In3AlP3Sb (Pm, no. 6), antimony-site bismuth, 1 in 4; hybrid DFT (HSE06); substitution energy E_sub 0.6 eV
La3Pt4ZnCd3 (Cm); DFT (r2SCAN); E_form -0.9 eV per atom
rhombohedral LaGaO3 (R-3c, no. 167), lanthanum-site europium, 25% Eu; optB88-vdW+U; total spin moment ms of the cell 6 μB; largest local spin magnetic moment μ_spin 5.940 μB
Ti2In (001) (Cmcm, no. 63), 12.0 Å film; DFT-PBEsol; electronic density of states near the Fermi level (within about 0.2 eV) 1.492 states/eV per atom
Mg2ZnO3 (010) (Cmmm, no. 65), 12.7 Å film; r2SCAN+rVV10; theoretical VBM–CBM gap 2.1 eV
La4Au3Pb (Pmm2, no. 25); DFT-PBEsol; mean atomic volume 28 Å³/atom
HfNb2Si2 (100) (P4/mbm, no. 127), 3.4 Å film; vdW-DF-C09; electronic density of states near the Fermi level (within about 0.2 eV) 1.541 states/eV per atom
Pt4S2Se3Te3 (Cm, no. 8), sheet, 2 layers; rVV10 (remark: doubtful); work function φ 4.4 eV